{"formula": "amorphous multicomponent oxide with In, Ga and Zn cations in a mole ratio of 1:3:6", "case": "O atom (bonded to 1 In and 2 Zn; to 1 In and 3 Zn without the defect; 3.58 Å from the defect) at an O vacancy (charge 0; the missing O was bonded to 1 Ga and 3 Zn; nearest metals Zn at 1.5 Å, Zn at 1.6 Å, Zn at 1.9 Å, Ga at 2.6 Å and Zn at 3.1 Å)", "xc": "HSE06 on r²SCAN geometries", "remark": "such values missed their lab check; a learned potential made the glass; includes a lasting rearrangement of the glass", "C_Q(¹⁷O) [MHz]": 4.41}
{"formula": "a-InGaZnO4 (cooling rate 270 K/ps)", "case": "O atom (bonded to 3 In and 1 Zn; 2.73 Å from the defect) at interstitial H (charge -1; as H on metal; nearest metals In at 1.8 Å, In at 1.9 Å, In at 2.6 Å, Zn at 3.2 Å and In at 3.6 Å)", "xc": "DFT (r2SCAN)", "remark": "such values missed their lab check; a learned potential made the glass; usually not the lowest form at this charge", "C_Q(¹⁷O) [MHz]": -2.76, "EFG tensor asymmetry": 0.84}
{"formula": "amorphous multicomponent oxide with In, Ga and Zn cations in a mole ratio of 4:2:3", "case": "O atom (bonded to 2 In and 2 Zn; 2.46 Å from the defect) at an O vacancy (charge 0; the missing O was bonded to 3 In and 1 Zn; nearest metals In at 1.7 Å, In at 2.1 Å, Zn at 2.4 Å, In at 2.7 Å and Zn at 3.1 Å)", "xc": "DFT (r2SCAN)", "remark": "such values missed their lab check; a learned potential made the glass; it may ionize in a larger cell", "C_Q(¹⁷O) [MHz]": 3.82, "EFG tensor asymmetry": 0.48}
{"formula": "amorphous ternary oxide containing indium and zinc in a mole ratio of 1 to 2", "case": "O atom (bonded to 2 In and 2 Zn; 2.83 Å from the defect) at interstitial H (charge +1; as a hydroxyl; nearest metals Zn at 2.5 Å, Zn at 2.6 Å, In at 2.6 Å, In at 2.6 Å and Zn at 2.8 Å)", "xc": "LAK on r²SCAN geometries", "remark": "such values missed their lab check; a learned potential made the glass", "C_Q(¹⁷O) [MHz]": 1.46}
{"formula": "Ga2O3 (amorphous)", "case": "O atom (bonded to 3 Ga; 2.58 Å from the defect) at an O vacancy holding two H (charge 0; as two H on metals; the missing O was bonded to 3 Ga; nearest metals Ga at 1.6 Å, Ga at 1.8 Å, Ga at 2.7 Å, Ga at 2.8 Å and Ga at 3.4 Å)", "xc": "LAK on r²SCAN geometries", "remark": "such values missed their lab check; a learned potential made the glass", "C_Q(¹⁷O) [MHz]": 6.44}
{"formula": "amorphous multicomponent oxide with In, Ga and Zn cations in a mole ratio of 1:2:1", "case": "O atom (bonded to 1 In and 2 Ga; to 1 In, 2 Ga and 1 Zn without the defect; 2.88 Å from the defect) at an O vacancy (charge +2; the missing O was bonded to 1 In, 2 Ga and 1 Zn; nearest metals Ga at 2.4 Å, Zn at 2.5 Å, In at 2.5 Å, Ga at 2.8 Å and Ga at 3.6 Å)", "xc": "HSE06 on r²SCAN geometries", "remark": "such values missed their lab check; a learned potential made the glass", "C_Q(¹⁷O) [MHz]": 4.71}
{"formula": "amorphous multicomponent oxide with In, Ga and Zn cations in a mole ratio of 2:1:1", "case": "O atom (bonded to 3 In and 1 Ga at 2.07 to 2.20 Å), defect-free, quenched sample 6", "xc": "r²SCAN with semicore states", "remark": "such values missed their lab check; a learned potential made the glass", "C_Q(¹⁷O) [MHz]": 3.25}
{"formula": "amorphous ternary oxide containing indium and zinc in a mole ratio of 1 to 1", "case": "O atom (bonded to 3 In and 1 Zn; 2.73 Å from the defect) at an O vacancy holding one H (charge -1; as H on metal; the missing O was bonded to 4 In; nearest metals In at 1.9 Å, In at 2.1 Å, In at 2.3 Å, In at 2.6 Å and Zn at 3.1 Å)", "xc": "LAK on r²SCAN geometries", "remark": "such values missed their lab check; a learned potential made the glass; it may ionize in a larger cell; metals trap two of the electrons, and in HSE06 such forms are almost never as stable as charge +1", "C_Q(¹⁷O) [MHz]": 1.88}